Computed values

PBEsol run on tetragonal VAu (space group P4/nmm), at 8 GPa finished: magnetic moment = 0.2 μB/atom
rev-vdW-DF2 run on tetragonal TiAgAu (space group I4mm) finished: magnetic moment = 0.1 μB/atom
PBEsol run on tetragonal CaVMnP₂ (space group I4̄m2) finished: magnetic moment = 0.4 μB/atom
r2SCAN run on cubic CrCu₄In (space group F4̄3m) finished: magnetic moment = 0.6 μB/atom
HSE06 run on tetragonal MnCuZn₆ (space group P4/mmm) finished: magnetic moment = 0.5 μB/atom
HSE06 run on tetragonal Sc₃Co₂Ga (space group P4/mmm) finished: magnetic moment = 0.2 μB/atom
r2SCAN run on rhombohedral Fe₂BiNbO₆ (space group R3) finished: magnetic moment = 0.8 μB/atom
WC run on TiCr3N4 (space group Pm-3m) (remark: not the ground state) finished: magnetic moment = 0.9 μB/atom
MS0 run on tetragonal MnBeZn₂O₄ (space group I4̄2m), with the lattice vectors of MgBeZn₂O₄ finished: magnetic moment = 0.6 μB/atom
PBEsol+SOC run on Hf3VN4 (space group Pmmm) (remark: doubtful: the run may have ended in a false, metastable or unconverged electronic or spin state) finished: magnetic moment = 0.0 μB/atom
HSE06 run on rhombohedral Ag₂RuBr₆ (space group R3̄) finished: magnetic moment = 0.2 μB/atom
PBEsol run on trigonal Fe₃Co₄Ge₂ (space group P3̄m1) finished: magnetic moment = 1.4 μB/atom